First-principles data

| crystal | space group | case | theory | strain energy [meV per atom] | mean in-plane normal stress in the tension-positive convention [GPa] |
|---|---|---|---|---|---|
| ordered In0.5Ga0.5P0.5As0.5 | Pm | -1.5% biaxial strain in the (100) plane | PBEsol | 5.262 | -2.318 |